DFT results

monoclinic AgRh5Co6Al4 (Cm) by HSE06 hybrid DFT → DOS within ~0.4 eV of EF 0.217 states/eV per atom, near-EF spin polarization -11.98 %, maximum site-projected spin moment 2.371 μB
rhombohedral Na2CaSnBr6 (R3), neutral H in an interstitial position (H_{i}), 30-atom host supercell by HSE06 hybrid DFT → computed widest band gap in the vicinity of the Fermi level 2.578 eV, computed E_gap (HOMO-LUMO) 1.379 eV, total spin magnetic moment of the cell 1 μB, maximum site-projected spin moment 0.303 μB